We ran r2SCAN meta-GGA on BrCsI$_2$Sn perovskite [P4/mmm] and found that its mass density is 4.258 g/cc, its average nearest-neighbor distance ⟨d$_{NN}$⟩ is 3.272 Å, its lattice parameter a is 6.263 Å, its unit cell dimension c is 5.820 Å and its average distance from the Sn site to its 6 nearest neighbors is 3.058 Å.
We ran DFT (PBEsol) on CaCoOSe [Cmcm] and found that its mass density is 5.198 g/cc, its average nearest-neighbor distance ⟨d$_{NN}$⟩ is 2.137 Å, its lattice parameter a is 3.428 Å, its b-axis length is 13.21 Å, its unit cell dimension c is 5.474 Å and its average distance from the Ca site to its 10 nearest neighbors is 2.867 Å.
When AuPd [Fd-3m] is calculated with r2SCAN meta-GGA, the mass density is 15.52 g/cc, the average nearest-neighbor distance ⟨d$_{NN}$⟩ is 2.842 Å and the lattice parameter a is 8.039 Å.
We ran DFT (PBE) on N$_8$Si$_3$Zr$_3$ [Imm2] and found that its mass density is 4.676 g/cc, its average nearest-neighbor distance ⟨d$_{NN}$⟩ is 1.810 Å, its lattice parameter a is 6.379 Å, its b-axis length is 6.953 Å, its unit cell dimension c is 7.526 Å and its avg. 1NN shell distance (Zr site) is 2.215 Å.
When NRu$_3$Zn [Pm-3m] is calculated with DFT (PBE), the mass density is 9.895 g/cc, the average nearest-neighbor distance ⟨d$_{NN}$⟩ is 2.168 Å, the lattice parameter a is 4.004 Å and the average distance from the Ru site to its 2 nearest neighbors is 2.002 Å.
We ran DFT (PBE) on Mn2PtZn [P4mm] (remark: not the ground state) and found that its mass density is 10.86 g/cc, its average nearest-neighbor distance ⟨d$_{NN}$⟩ is 2.641 Å, its lattice parameter a is 2.901 Å, its unit cell dimension c is 6.729 Å and its average distance from the Mn site to its 14 nearest neighbors is 2.819 Å.
We ran DFT (PBE) on S$_4$SeTe$_3$Zn$_8$ [P3m1] and found that its mass density is 4.812 g/cc, its average nearest-neighbor distance ⟨d$_{NN}$⟩ is 2.426 Å, its lattice parameter a is 8.145 Å, its unit cell dimension c is 6.685 Å and its average distance from the Zn site to its 4 nearest neighbors is 2.503 Å.
When Hg$_2$SSe [R-3m] is calculated with DFT (PBE), the mass density is 9.218 g/cc, the average nearest-neighbor distance ⟨d$_{NN}$⟩ is 2.829 Å, the lattice parameter a is 4.019 Å, the unit cell dimension c is 19.79 Å and the average distance from the Hg site to its 6 nearest neighbors is 2.847 Å.
When HfTa [P4/mmm] is calculated with DFT (PBE), the mass density is 14.68 g/cc, the average nearest-neighbor distance ⟨d$_{NN}$⟩ is 2.946 Å, the lattice parameter a is 2.946 Å, the unit cell dimension c is 4.684 Å and the average distance from the Hf site to its 12 nearest neighbors is 3.072 Å.
We ran DFT (PBEsol) on Pd4GeSi [P-6m2] and found that its mass density is 10.23 g/cc, its average nearest-neighbor distance ⟨d$_{NN}$⟩ is 2.536 Å, its lattice parameter a is 4.210 Å, its unit cell dimension c is 5.565 Å and its avg. 1NN shell distance (Pd site) is 2.733 Å.
When LaLi$_2$Sn [Fm-3m] is calculated with DFT (PBE), the mass density is 5.191 g/cc, the average nearest-neighbor distance ⟨d$_{NN}$⟩ is 3.044 Å, the lattice parameter a is 7.030 Å and the average distance from the Sn site to its 8 nearest neighbors is 3.044 Å.
When PdCoNi2 [F-43m] is calculated with DFT (PBEsol), the mass density is 9.970 g/cc, the average nearest-neighbor distance ⟨d$_{NN}$⟩ is 2.482 Å, the lattice parameter a is 5.732 Å and the average distance from the Pd site to its 8 nearest neighbors is 2.482 Å.